Calculated properties

| compound | symmetry | case | functional | remark | result |
|---|---|---|---|---|---|
| NiPt2Co3Fe6 | #99 | - | PBEsol | - | incompressibility 219 GPa |
| MgZn3SSe3 | P3m1 | (11-20) surface, 7.9 Å film | PBEsol | - | VBM depth below vacuum 6.01 eV |
| VCs2F4(0 0 1) slab | #139 | 21.9 Å thick layer | PBEsol | not the ground state; doubtful: the k-mesh, or the interpolation on it, may be too coarse | net spin moment 0.43 μB/atom |
| Sc2CoSi2 | C2/m | (010) surface, 7.8 Å film | r2SCAN | - | mean nearest-neighbor separation 2.419 Å; film thickness measured between the outermost atomic centers 6.420 Å; shortest interatomic distance 2.148 Å |
| NbRu2Al | P4/mmm | (110) surface, 4.4 Å film | r2SCAN+rVV10 | - | density of states within about 0.2 eV of the Fermi energy 0.966 states/eV per atom |
| Al4In4P5Sb3 | #6 | Si-on-P substitution (site 4 of 5), 1 of 10 replaced | PBEsol | doubtful | substitution energy 1.27 eV |
| LaYBC2 | I4mm | (100) surface, 9.4 Å film | r2SCAN | doubtful: the cell's symmetry or starting geometry may have kept it from a lower structure | work function Φ 3.67 eV |
| LaMn2Al2C | P4/mmm | neutral Mn vacancy, 24-atom cell | r2SCAN | doubtful: the cell may not be fully relaxed | total spin magnetic moment of the cell 10.03 Bohr magnetons; largest local magnetic moment (spin contribution) 2.362 Bohr magnetons |